Calculations on a Mg atom occupying a Zn lattice site (site 1 of 3) in Hg2Se3Te2Zn3 (space group Cm) (1-in-9 replacement) with GGA-PBEsol yield a substitutional energy of -0.77 eV.
With HSE, we obtain for In substituting for Si (site 4 of 5) in Si5CGe4 (space group Cm) (1 in 20) a N(E) within ~0.4 eV of EF of 0.094 states/eV per atom.